Formula, Space group, System, Functional, Remark, Result
IrNiSi2, Pmn21, "(100) surface, 5.2 Å film", GGA-PBE, -, density of states within about 0.2 eV of the Fermi energy 0.452 states/eV per atom
rutile-type palladium(II) fluoride(001), -, 8.7 Å slab, GGA-PBE, -, density of states within about 0.2 eV of the Fermi energy 0.837 states/eV per atom
WNb, Cmmm, "(010) surface, 18.2 Å film", r²SCAN, -, density of states within about 0.2 eV of the Fermi energy 0.742 states/eV per atom
TiW3, Cmmm, -, GGA-PBE, -, density of states within about 0.2 eV of the Fermi energy 0.756 states/eV per atom
IrPtSi2(010), P2_1/m, 7.1 Å slab, GGA-PBE, -, density of states within about 0.2 eV of the Fermi energy 0.451 states/eV per atom
Ag, Fm-3m, "(111) surface, 7.0 Å film", GGA-PBE, -, density of states within about 0.2 eV of the Fermi energy 0.297 states/eV per atom
FeNiB(010), Ima2, 10.0 Å slab, PW91, -, density of states within about 0.2 eV of the Fermi energy 0.831 states/eV per atom; near-EF spin polarization -42.62 %; highest spin moment of any atom 2.511 μ_B
NiAs-type BiNi, P6_3/mmc, -, GGA-PBEsol, -, density of states within about 0.2 eV of the Fermi energy 0.627 states/eV per atom; average Fermi velocity 6.264 10⁵ m/s
SiC, P63/mmc, "(10-10) surface, 7.4 Å film", GGA-PBEsol, -, density of states within about 0.2 eV of the Fermi energy 0.418 states/eV per atom
NiFe(001), Pmma, 17.2 Å slab, GGA-PBEsol, -, density of states within about 0.2 eV of the Fermi energy 0.817 states/eV per atom; near-EF spin polarization -53.36 %; highest spin moment of any atom 2.798 μ_B
Ta2NbGe6(001), C222, 20.5 Å slab, r²SCAN, -, density of states within about 0.2 eV of the Fermi energy 0.533 states/eV per atom
C49 TiSi2, Cmcm, "(001) surface, 5.3 Å film", PW91, -, density of states within about 0.2 eV of the Fermi energy 0.514 states/eV per atom
FeB-type titanium monosilicide, Pnma, -, BLYP, -, density of states within about 0.2 eV of the Fermi energy 0.356 states/eV per atom
PdNi(10-10), R-3m, 3.8 Å slab, PW91, -, density of states within about 0.2 eV of the Fermi energy 1.653 states/eV per atom; near-EF spin polarization -73.73 %; highest spin moment of any atom 0.948 μ_B
PdTaNbS6, Cm, "sheet, 1 monolayer", GGA-PBE, -, density of states within about 0.2 eV of the Fermi energy 0.161 states/eV per atom
Ta2NbC3(10-10), P-3m1, 10.9 Å slab, r²SCAN, -, density of states within about 0.2 eV of the Fermi energy 0.352 states/eV per atom
rock-salt HfC, Fm-3m, "(110) surface, 9.7 Å film", GGA-PBE, -, density of states within about 0.2 eV of the Fermi energy 0.307 states/eV per atom
AlVSe2S2, Pm, "sheet, 1 monolayer", PBE+D3(BJ), doubtful, density of states within about 0.2 eV of the Fermi energy 0.388 states/eV per atom; near-EF spin polarization 40.22 %
TiVSi2, Immm, "(100) surface, 5.1 Å film", r²SCAN, -, density of states within about 0.2 eV of the Fermi energy 0.686 states/eV per atom
Si3CGe2, I-4m2, "(100) surface, 5.4 Å film", DFT-LDA, doubtful: the cell's symmetry or starting geometry may have kept it from a lower structure, density of states within about 0.2 eV of the Fermi energy 0.481 states/eV per atom
Fe3Pt, -, "(111) film, ≈9 Å thick, Fe → Os substitution at the outermost Fe sites", GGA-PBE, -, density of states within about 0.2 eV of the Fermi energy 1.079 states/eV per atom; near-EF spin polarization 7.44 %; highest spin moment of any atom 2.490 μ_B
Cu2Al3, -, "(0001) film, about 10 Å thick", GGA-PBEsol, -, density of states within about 0.2 eV of the Fermi energy 0.374 states/eV per atom
NiAl2(001), Immm, 16.0 Å slab, DFT-LDA, -, density of states within about 0.2 eV of the Fermi energy 0.440 states/eV per atom
TiNbMo2(010), Imm2, 4.4 Å slab, WC, -, density of states within about 0.2 eV of the Fermi energy 1.289 states/eV per atom
Nb2WMo2(0001), R-3m, 4.6 Å slab, GGA-PBEsol, -, density of states within about 0.2 eV of the Fermi energy 1.199 states/eV per atom
HfZrSi2, -, "(100) film, about 11 Å thick (on the ordered crystal's own axes), with Ta for the outermost Zr", GGA-PBE, -, density of states within about 0.2 eV of the Fermi energy 0.440 states/eV per atom
CrZn2Te3, Imm2, -, revPBE, -, density of states within about 0.2 eV of the Fermi energy 0.421 states/eV per atom; near-EF spin polarization 100 %; highest spin moment of any atom 3.402 μ_B
1T-CrTe2, P-3m1, "sheet, 3 layers", r²SCAN+rVV10, -, density of states within about 0.2 eV of the Fermi energy 0.453 states/eV per atom; near-EF spin polarization 37.39 %; highest spin moment of any atom 2.966 μ_B
CaCo2Ge2(101), I4/mmm, 7.4 Å slab, optB86b-vdW, doubtful, density of states within about 0.2 eV of the Fermi energy 0.564 states/eV per atom
ScAgGe, -, "(10-10) film, roughly 8 angstroms thick, using the ordered phase's crystallographic axes, outermost silver atoms replaced by zinc", DFT-LDA, -, density of states within about 0.2 eV of the Fermi energy 0.771 states/eV per atom
Mg2Zn(001), C2/c, 5.0 Å slab, DFT-LDA, -, density of states within about 0.2 eV of the Fermi energy 0.465 states/eV per atom
C40 niobium disilicide(0001), P6_222, 8.8 Å slab, r²SCAN, -, density of states within about 0.2 eV of the Fermi energy 0.732 states/eV per atom